{"compound": "orthorhombic LaZrSbO6", "space_group": "Pna2_1", "method": "r2SCANh", "formation enthalpy [eV atom⁻¹]": -2.99}